First-principles data

Formula; Symmetry; Case; Functional; Result; lab value
DyPd6Zr; P4/mmm; -; r²SCAN; "D_calc 11.23 g/cm^3; decomposition energy ΔEd (compound minus competing phases) -5 meV atom⁻¹; DOS at the Fermi level 0.18 per eV per atom"; -
CoCN2; P63/mmc; interstitial B; r²SCAN; "change in cell volume induced by one extra boron atom 4.7 Å³; net spin moment change of the simulation cell after inserting one boron atom 3 Bohr magnetons"; -
In8(AsBrF5)(AsF6)7; P1; -; HSE06; calculated bandgap 3.85 eV; -
In4IrSr; Pmma; -; r²SCAN+rVV10; magnetic moment per atom 0.00 μ_B/atom; -
Bi2Br3I6Rb3(01-12) surface; P-3m1; -; r²SCAN+rVV10; surface energy γ 0.16 J m⁻²; -
CuTe4V2; Pm; double counting: fixed, kelvin: 600; r²SCAN+DMFT at 600 K with a fixed double counting, paramagnetic; "DMFT gap in the paramagnetic phase 0.0 eV; largest dynamically screened local magnetic moment along a single axis in the paramagnetic phase (DMFT) 1.80 Bohr magnetons; maximum instantaneous local moment along a single axis (DMFT) 2.42 Bohr magnetons"; -
Au2GeIn(001) surface; Pmmn; -; BEEF-vdW, on RPBE's structures; "adsorption energy ΔE_H calculated with the BEEF-vdW functional 0.48 eV; CO adsorption energy (BEEF-vdW) -0.06 eV; ΔE_H* − ΔE_CO* (BEEF-vdW) 0.54 eV"; -
Ag7La8LiO16(210) surface; P-1; -; r²SCAN; ionisation energy 4.79 eV; -
CdZnGe2As4; I-4; -; evGW0 from r²SCAN; evGW0 direct band gap 0.80 eV; -
GaLaO5Sr2; Pna21; -; r²SCAN; E_f -3.00 eV atom⁻¹; -
O56Si7SnV16; R-3; -; r²SCAN; magnetic moment per atom 0.00 μ_B/atom; -
BiIn3Te2; I4/mmm; -; r²SCAN+rVV10; "G 24 GPa; Young's modulus E 62 GPa"; -
Mg2Mn3O7; P-1; -; r²SCAN; "G 60 GPa; Young's modulus E 158 GPa"; -
Mo2NbO6; P42nm; -; r²SCAN+U+rVV10; "D_calc 5.98 g/cm^3; decomposition energy ΔEd (compound minus competing phases) 11 meV atom⁻¹"; -
BCTh; P4122; -; r²SCAN; E_f -0.58 eV atom⁻¹; -
Na2CdCl4; Pbam; (111) surface; r²SCAN; surface energy γ 0.24 J m⁻²; -
As7Ca8F8Mg8O32P; C2; -; r²SCANh; calculated bandgap 6.22 eV; -
MgPt6Zr; P4/mmm; neutral Mg-site vacancy; r²SCAN; change in total cell magnetization due to one vacancy 0.00 Bohr magnetons; -
Ca2Ga2O5(100) surface; Ima2; -; r²SCAN; r²SCAN adsorption energy E_ads of molecularly adsorbed H2 -0.11 eV; -
BaIn3Mg9; C2/m; -; r²SCAN; E_f -0.17 eV atom⁻¹; -
Hf2Zn(110) surface; I4/mmm; -; r²SCAN; vacuum work function 4.27 eV; -
OSc2Sn; Pnma; -; r²SCAN; compression modulus 80 GPa; -
Cu6Al5; Cmm2; (100) surface; r²SCAN; vacuum work function 4.71 eV; -
Cs2O6S2; P63mc; -; r²SCAN; "G 8 GPa; Young's modulus E 21 GPa"; Cs2O6S2 (hexagonal): shear modulus = 7.66 GPa (293 K, Hill average of single-crystal constants, optical)